First-principles data

tetragonal KRbCa2AsSb (space group P4mm) was studied in r2SCAN meta-GGA (remark: without LO-TO splitting), where its top optical phonon equals 213 cm-1.
Within r2SCAN meta-GGA, tetragonal CaPtN (space group P42/mmc) (under biaxial strain of +4.5% in the (110) plane) (remark: without LO-TO splitting) is found to have a top optical phonon of 865 cm-1.
Within PET-MAD-S 1.6+D3(BJ) (machine-learned potential), trigonal MgLaCuP2 (space group P3m1) (remark: without LO-TO splitting) is found to have a top optical phonon of 370 cm-1.
Within r2SCAN+D3(BJ), tetragonal Rb2NbSeCl5 (space group I4mm) (4 GPa) (remark: without LO-TO splitting) is found to have a top optical phonon of 364 cm-1.
hexagonal Ti2RhPtGa2 (space group P-6m2) (under biaxial strain of +2.4% in the (0001) plane) was studied in SevenNet-l3i5 (machine-learned potential) (remark: without LO-TO splitting), where its top optical phonon equals 211 cm-1.
Within SevenNet-0 (machine-learned potential), InGa2Al2As5 (space group I-4m2) (remark: without LO-TO splitting) is found to have a top optical phonon of 326 cm-1.
Within PET-OMat-S (machine-learned potential), trigonal In4Al2AsSb5 (space group P3m1) (+2% (0001) biaxial strain, out-of-plane dimension fixed) (remark: without LO-TO splitting) is found to have a top optical phonon of 292 cm-1.
rhombohedral Pb3SnSTe3 (space group R3m) (uniaxial [0001] strain of +2%) was studied in DFT-LDA (remark: without LO-TO splitting), where its top optical phonon equals 187 cm-1.
Within DFT (PBEsol), orthorhombic Cs4Na2Li2TeSe3 (space group Fmm2) (1.5 GPa) (remark: without LO-TO splitting) is found to have a top optical phonon of 306 cm-1.
tetragonal CdHg2ZnS4 (space group I-42m) was studied in HSE06 hybrid DFT (remark: without LO-TO splitting), where its top optical phonon equals 296 cm-1.
triclinic RbScGeBr3Cl3 (space group P1) was studied in DFT (PBEsol) (remark: without LO-TO splitting), where its top optical phonon equals 297 cm-1.
tetragonal ScFeGa5 (space group P4/mmm) was studied in HSE06 hybrid DFT (remark: without LO-TO splitting), where its top optical phonon equals 300 cm-1.
monoclinic ScHfZr3 (space group Cm) (under biaxial strain of +2.4% in the (001) plane) was studied in DFT (PBEsol) (remark: without LO-TO splitting), where its top optical phonon equals 188 cm-1.
Within DFT (PBEsol), Mg2Bi2O7 (space group C2/m) (on the lattice of Mg2V2O7) (remark: without LO-TO splitting) is found to have a top optical phonon of 994 cm-1.
Within r2SCAN meta-GGA, Sc5YN6 (space group Pmmm) (remark: without LO-TO splitting) is found to have a top optical phonon of 656 cm-1.
Sr4TeSe3 (space group R-3m) was studied in DFT (PBEsol) (remark: without LO-TO splitting), where its top optical phonon equals 184 cm-1.
Within DFT (PBEsol), monoclinic Al4BNPAs3 (space group Cm) (remark: without LO-TO splitting) is found to have a top optical phonon of 732 cm-1.
trigonal Mn2NiPt9 (space group P-3m1) was studied in r2SCAN meta-GGA (remark: without LO-TO splitting), where its top optical phonon equals 213 cm-1.
Within HSE12, NbRhCu4 (space group F-43m) (remark: without LO-TO splitting) is found to have a top optical phonon of 380 cm-1.
In3GaPAs3 (space group P3m1) was studied in DFT (PBEsol) (remark: without LO-TO splitting), where its top optical phonon equals 315 cm-1.
Within r2SCAN meta-GGA, orthorhombic Mo2TiSi3 (space group Amm2) (uniaxial [010] strain of +0.75%) (remark: without LO-TO splitting) is found to have a top optical phonon of 399 cm-1.
Within r2SCAN meta-GGA, MgTiRhIn (space group F-43m) (remark: without LO-TO splitting) is found to have a top optical phonon of 313 cm-1.
cubic BeNbOsGa (space group F-43m) was studied in PET-MAD-S 1.6+D3(BJ) (machine-learned potential) (remark: without LO-TO splitting), where its top optical phonon equals 270 cm-1.
rhombohedral PtNi3Se6 (space group R3) was studied in DFT (PBEsol) (remark: without LO-TO splitting), where its top optical phonon equals 249 cm-1.
Within rVV10, Cd2Sn2S3Te (space group Amm2) (remark: without LO-TO splitting) is found to have a top optical phonon of 226 cm-1.
Within PET-MAD-S 1.6 (machine-learned potential), Cd3HgS2Se2 (space group R3m) (+3% biaxial strain in the (10-10) plane) (remark: without LO-TO splitting) is found to have a top optical phonon of 270 cm-1.
hexagonal Ti6SeO5 (space group P-62m) was studied in CHGNet 0.3.0 (machine-learned potential) (remark: without LO-TO splitting), where its top optical phonon equals 399 cm-1.
Within PET-OMAD-S (machine-learned potential), trigonal SrCa2Se3 (space group P-3m1) (remark: without LO-TO splitting) is found to have a top optical phonon of 247 cm-1.
InAlSb2 (space group R3m) (-0.8% uniaxial strain along [11-20]) was studied in r2SCAN meta-GGA (remark: without LO-TO splitting), where its top optical phonon equals 320 cm-1.
Within DFT (PBEsol), trigonal RbNaCdF6 (space group P312) ([11-20], [0001] shear strain component = +1.5%) (remark: without LO-TO splitting) is found to have a top optical phonon of 447 cm-1.
Within r2SCAN meta-GGA, rhombohedral MgLu2GeO6 (space group R-3) (remark: without LO-TO splitting) is found to have a top optical phonon of 727 cm-1.
monoclinic CsKAg2ZrS4 (space group P2) was studied in r2SCAN meta-GGA (remark: without LO-TO splitting), where its top optical phonon equals 371 cm-1.